DFT results

Calculations on Ta3O6N (space group Cm) with G0W0@r2SCAN, before the exciton yield a calculated G₀W₀ quasiparticle gap (excitonic effects neglected) of 3.59 eV.